Calculated properties

Formula, Symmetry, Functional, Bulk modulus [GPa]
C32H26P2O4, "P-1, triclinic", HSE06+D3(BJ), 11